Mg-La-Sn compound MgLaSn in #139, (001) facet, 8.2 Å film | GGA-PBEsol | work function 2.76 eV
Au-Cu compound AuCu4 in #71, neutral missing Cu atom (next to 1 Au and 11 Cu), 35-atom cell | HISS | electronic density of states near the Fermi level (within about 0.4 eV) 0.216 states/eV per atom
Mg4VO5 (magnesium vanadium oxide) in #87, (001) facet, 4.2 Å film | PBEsol+DMFT (remark: not the ground state) | max. long-lived d moment (PM state) 2.940 μB | instantaneous d-shell moment (maximum over sites) 3.002 μB
chalcopyrite ZnGeP2 in I-42d, Au substituting for Ge, 1 in 8 | HSE | calculated largest E_g near the Fermi energy 1.155 eV | calculated gap between the highest occupied and lowest unoccupied levels 0.000 eV [measured: undoped ZnGeP2 (chalcopyrite, I-42d): band gap = 2.2 eV (0 K, direct)]